Calculated properties

Task: estimate the r²SCAN result for SnPdSr₄ (space group C2/c).
Answer: nearest neighbours (Sr–Pd) 3.13 Å and nearest neighbours (Sr–Sn) 3.42 Å